DFT results

According to rev-vdW-DF2, Ta(HF)(NH)F₂ adsorbed on the N termination of epsilon-TaN(10-11) (remark: some starts fell apart, so it may be short-lived) has a shortest Ta–N bond length between adsorbate and surface of 2.09 angstrom, a shortest bond from adsorbate Ta to surface Ta of 2.73 angstrom, a shortest F–Ta bond length between adsorbate and surface of 2.17 angstrom, a shortest N–Ta bond length between adsorbate and surface of 2.19 angstrom, a longest intra-adsorbate Ta-F bond length of 2.49 angstrom and a F-H bond length of the adsorbed species of 0.95 angstrom.